1. tetragonal Au$_5$Cu [P4/mmm, no. 123]: PET-MAD-S 1.6 (machine-learned potential) ΔH$_f$ 0.0 eV atom⁻¹
2. rhombohedral HfZrCO [R3m, no. 160]: DFT (PBEsol) elastic constant C$_{33}$ 435.4 GPa, elastic constant C$_{44}$ 87.97 GPa, orientationally averaged unscreened plasma frequency 2.012 eV, ħω_p,ab 2.185 eV, Drude plasma energy ħω_p along the c axis 1.611 eV, ρ$_{0λ}$ averaged over transport directions 47.34 10⁻¹⁶ Ω m²
3. trigonal Sc$_3$Sb$_2$Te [P$\bar{3}$m1, no. 164]: r2SCAN meta-GGA V/N 26 Å³ per atom
4. tetragonal MgCdO$_2$ [I$\bar{4}$2d, no. 122]: DFT-LDA hole conductivity effective mass (directional harmonic mean) 0.841 m0
5. orthorhombic TaPt$_2$ [Immm, no. 71]: HSEsol density of states N(E) averaged over approximately E$_F$ ± 0.2 eV 0.402 states/eV per atom, mean Fermi velocity ⟨v$_F$⟩ 7.714 10⁵ m/s
6. orthorhombic VPdGeSi [Pmn2$_1$, no. 31]: r2SCAN+D3(BJ)-ATM ΔH$_f$ -0.2 eV atom⁻¹
7. TiMoNbIr [F-43m], on the lattice of TiTaNbIr: PBEsol+SOC density of states N(E) averaged over approximately E$_F$ ± 0.2 eV 0.663 states/eV per atom, mean Fermi velocity ⟨v$_F$⟩ 2.582 10⁵ m/s
8. cubic LiScIrAs [F$\bar{4}$3m, no. 216], in the unit cell of LiScIrSb: HSE06 hybrid DFT computed band gap 0.0 eV
9. monoclinic Ra$_4$Sr$_2$Se$_3$S$_3$ [C2, no. 5]: HSE12 computed band gap 3.4 eV
10. trigonal Zr$_3$TiBi$_2$As$_2$ [P3m1, no. 156], in the unit cell of Zr$_3$TiBi$_2$P$_2$: r2SCAN meta-GGA min. optical phonon freq. at Γ (imag. as negative) 75.24 cm^-1
11. ScTeSe [P1]: DFT (PBEsol) density of states N(E) averaged over approximately E$_F$ ± 0.4 eV 0.347 states/eV per atom, highest Gamma-point phonon wavenumber of the calculated cell 258.1 cm^-1, ΔE$_{mix}$ vs. Immm ScTe$_2$ and Immm ScSe$_2$ 25.55 meV/atom
12. rhombohedral KCa$_2$InI$_6$ [R3, no. 146]: r2SCAN meta-GGA crystal density 3.764 g cm⁻³, average distance from each atom to its closest neighbor 3.200 angstrom, a 8.445 angstrom, c 21.33 angstrom, mean radius of the first coordination shell around the iodine site 3.262 angstrom